First-principles data

Within r²SCAN, hafnium titanium nitride (HfTi<sub>2</sub>N<sub>2</sub>) [#166] is found to have a net magnetization of 0.0 μ_B/atom.